Computed values

Crystal	Symmetry	System	Theory	Remark	Total magnetic moment difference (cell with one vacancy minus perfect cell) [Bohr magnetons]
ordered CuInSe0.5S1.5	C2, No. 5	neutral point defect Va_In	r2SCAN meta-GGA	-	0.83
Co4Fe3Si	I4/mmm, No. 139	neutral point defect Va_Fe	r2SCAN meta-GGA	-	-6.19
Sr2Bi2Te5	P-3m1	neutral Te vacancy	r2SCAN+rVV10	-	0.00
TmFe4Ge2	P42/mnm	neutral Fe vacancy	r2SCAN meta-GGA	4f moments left out	-2.11
Sr4Zr3O10	Pbca	neutral Zr vacancy	r2SCAN meta-GGA	-	0.00
Mg2ZnTe3	Cc	neutral Mg vacancy	r2SCAN meta-GGA	-	0.00
In3CuSb2Te2	P-4m2, No. 115	neutral point defect Va_Cu	r2SCAN+rVV10	-	0.00
IrMgO4	P2/c, No. 13	neutral point defect Va_O	r2SCAN meta-GGA	-	0.24
BeZnO2	I-42d, No. 122	neutral point defect Va_Zn	r2SCAN+rVV10	-	2
ordered PbZr0.2Ti0.8O3	Cmm2, No. 35	neutral point defect Va_O	r2SCAN+U	-	0.00
Al5Mn3	I4/mmm, No. 139	neutral point defect Va_Mn	r2SCAN meta-GGA	-	3.39
antiperovskite InCo3N	-	neutral point defect Va_N	r2SCAN meta-GGA	-	-0.78